Calculations on Ag2BiGaSe4 (P1) (P1-type ordering) with DFT-PBEsol yield an E_f of -0.26 eV/atom.
Calculations on Au5Bi (P2/m) with BEEF-vdW yield an E_f of 0.03 eV/atom.
Calculations on HfZr5Ti4Mn6 (Amm2) with DFT-PBE yield an E_f of -0.06 eV/atom.
Calculations on In2Sn5 (R-3m) with MS-PBEl (remark: doubtful: it includes the strain energy of another functional's geometry) yield an E_f of 0.03 eV/atom.
With SevenNet-0 (machine-learned potential), we obtain for RbAuC2 (P4_2/mmc) an E_f of 0.11 eV/atom.
Calculations on TaAu (P4/mmm) with mBEEF yield an E_f of -0.14 eV/atom.
Calculations on Cu2AgAsSeS3 (Cm) with PBEsol+D3(BJ) (remark: doubtful: it includes the strain energy of another functional's geometry) yield an E_f of -0.16 eV/atom.
With DFT-r2SCAN, we obtain for Al6Te2S (C2/m) (remark: doubtful: it includes the strain energy of another functional's geometry) an E_f of 0.00 eV/atom.